Simulation summary

Within HSE06 (partly with r2SCAN force constants) + T-matrix and Boltzmann transport, Zn-site Sn in zincblende ZnTe (within the RTA at T = 300 K, neutral vacancy-interstitial-type complex with tin off-center, concentration 1x10^20 cm^-3) (remark: the same calculation in r2SCAN missed its lab check) is found to have a phonon frequency (below which 50% of the heat is carried) of 0.86 THz and a phonon mean free path (below which 50% of the heat is carried) of 220 nm.

Within ωB97M-V/SMD//B3LYP-D4 with no outer waters, [CrBr(H2O)5]2+ in water (spin-3/2 octahedral complex) is found to have a HOMO energy of -10.082 eV, a LUMO energy (may be a diffuse state) of -0.889 eV, a continuum solvation energy of -975.9 kJ/mol and a dipole moment (about the center of mass) of 15.61 D.